First-principles data

| compound | symmetry | system | method | distance between Ti and its 4 nearest Si neighbours [angstrom] | Ti–Si bond-stretching stiffness for each of the 4 Si atoms closest to Ti [eV/Å²] | interatomic distance r between Ti and its 5th–10th closest Si atoms [angstrom] | radial spring constant between titanium and the 5th to 10th closest silicon atoms [eV/Å²] |
|---|---|---|---|---|---|---|---|
| diamond cubic Si | Fd-3m | Ti(i), +1 charge state with 3 unpaired e⁻ | DFT-HSE06 | 2.47 | 5.6 | 2.76 | 2.7 |